Crystal, Symmetry, Theory, Remark, Result
ErCr4Al8, I4/mmm, DFT (r2SCAN), 4f moments left out, largest atom-resolved magnetic moment 2.87 μB; net magnetization 0.00 T; absolute value of the spin polarization at EF 0.00 %; energy advantage of parallel spin alignment over the best alternative arrangement -405 meV per magnetic atom
Ba3Ru2O9, R-3c, r2SCAN+DMFT at 600 K, -, "spectral weight on magnetic ions normalised to the total at the poorer edge of the DMFT energy gap, assigned 0 if there is no gap or a broad band sets it 0.00 %"